Simulation summary

With r2SCAN+rVV10, we obtain for the reaction [C6H6N]* + HfCl4 → Cl* + [C6H6N]HfCl3 at a full inhibitor layer of aniline (bound by aniline + NH2* → C6H6N* + NH3; 3.8 per nm²) on monoclinic HfO$_2$(001) after amination to coverages of 3.8 nm⁻² bridging NH$_2$ and 3.8 nm⁻² bridging OH (supercell area of 1.06 nm²) (remark: not checked against measurements; in the adsorbed product the ligand only bridges to the surface; the slab has a lower form) a reaction energy before product desorption, relative to the separated reactants of -0.41 eV.
Calculations on Mo(CO)6 adsorbed on a full inhibitor layer of HCOOH (bound by HCOOH → CHO2* + ½ H2; 5.6 per nm²) on pristine (100) surface of TiN (10 Pa gas pressure, 1.78 nm² cell) with transition-state theory on optB88-vdW//r2SCAN+rVV10 (remark: not checked against measurements; its electronic state is in doubt; with estimated vibrations) yield a log10 of the equilibrium site occupancy (fraction of sites) by the intact molecule at 250 °C, neglecting reactions of -9.3.